DFT results

Calculations on monoclinic B$_2$Cu$_2$STe$_3$ in C2, No. 5 with derived from DFT (r²SCAN) yield a band gap of the r2SCAN starting point for G0W0 of 1.09 eV.
With DFT (r²SCAN), we obtain for cubic nickel germanate in Fd$\bar{3}$m, No. 227 (start: r²SCAN) a band gap of the r2SCAN starting point for G0W0 of 2.37 eV.
Calculations on Ba2InNbO6 in Fm-3m with derived from DFT (r²SCAN) yield a band gap of the r2SCAN starting point for G0W0 of 4.04 eV.
With derived from DFT (r²SCAN), we obtain for rhombohedral O$_9$Sc$_4$Sr$_3$ in R3, No. 146 a band gap of the r2SCAN starting point for G0W0 of 4.14 eV.
Calculations on V2O3 in C2/c (start: r²SCAN) with DFT (r²SCAN) yield a band gap of the r2SCAN starting point for G0W0 of 0.09 eV.
With derived from DFT (r²SCAN), we obtain for monoclinic AlCuSe$_4$Zn$_2$ in Cm, No. 8 a band gap of the r2SCAN starting point for G0W0 of 0.97 eV.
Calculations on monoclinic Ag$_2$CdGeS$_3$Se in Cm, No. 8 with derived from DFT (r²SCAN) yield a band gap of the r2SCAN starting point for G0W0 of 0.77 eV.
With DFT (r²SCAN), we obtain for ZnMo2O4 in Fd-3m (start: r²SCAN) a band gap of the r2SCAN starting point for G0W0 of 1.36 eV.
Calculations on rhombohedral F$_6$MnNi in R$\bar{3}$, No. 148 (start: r²SCAN) with DFT (r²SCAN) yield a band gap of the r2SCAN starting point for G0W0 of 1.94 eV.
Calculations on SrBiO3 in P21/c with derived from DFT (r²SCAN) yield a band gap of the r2SCAN starting point for G0W0 of 0.90 eV.
Calculations on orthorhombic Cd$_4$O$_5$Zn in Cmc2$_1$, No. 36 with derived from DFT (r²SCAN) yield a band gap of the r2SCAN starting point for G0W0 of 0.28 eV.
Calculations on monoclinic Ag$_2$B$_2$STe$_3$ in C2, No. 5 with derived from DFT (r²SCAN) yield a band gap of the r2SCAN starting point for G0W0 of 1.22 eV.
With derived from DFT (r²SCAN), we obtain for Ga2S3 in R-3c a band gap of the r2SCAN starting point for G0W0 of 1.10 eV.
With derived from DFT (r²SCAN), we obtain for orthorhombic Au$_4$O$_5$Sb$_2$ in Pnna, No. 52 a band gap of the r2SCAN starting point for G0W0 of 1.57 eV.